Calculated properties

formula & space group & system & theory & bulk modulus [GPa] \\
\hline
trigonal Ni2CuAl3 & P3m1, No. 156 & - & PBEsol & 134 \\
tetragonal W2Fe6SiGe3 & I4mm, No. 107 & - & MACE-MPA-0 (machine-learned potential) & 219 \\
orthorhombic NbNiMo4 & Cmmm, No. 65 & in the unit cell of NbWMo4 & SevenNet-0 (machine-learned potential) & 148 \\
tetragonal Hf4Fe3Ir & P4/mmm, No. 123 & - & MACE-MPA-0 (machine-learned potential) & 149 \\
rhombohedral Y6OsO12 & R-3, No. 148 & - & MACE-MPA-0 (machine-learned potential) & 138 \\
Zr3Ge & Pm-3n & - & PBEsol & 115 \\
cubic Li2CaGe & Fm-3m, No. 225 & - & PBEsol & 40 \\
rhombohedral SbBS & R-3m, No. 166 & in the unit cell of SbBSe & rVV10 & 26 \\
monoclinic Sc4SnAsTe2 & P2/m, No. 10 & in the unit cell of Sc4GeAsTe2 & PET-OMat-S (machine-learned potential) & 79 \\
triclinic CuAgCdSnSe2Te2 & P1, No. 1 & - & PET-MAD-S 1.6 (machine-learned potential) & 47 \\
orthorhombic InAl4PAs4 & Imm2, No. 44 & - & MACE-MPA-0 (machine-learned potential) & 78 \\
cubic LuGaO3 & Pm-3m, No. 221 & - & BEEF-vdW & 184 \\
orthorhombic WMn2AlB4 & Pmmm, No. 47 & in the unit cell of CrMn2AlB4 & r²SCAN & 360 \\
Pt2RhAl3 & P4/mmm & - & PBEsol & 206 \\
rhombohedral Sr2BiI & R-3m, No. 166 & - & r²SCAN & 23 \\
IrPt2Cu3 & Pmmm & on the lattice of CoPt2Cu3 & PBEsol & 302 \\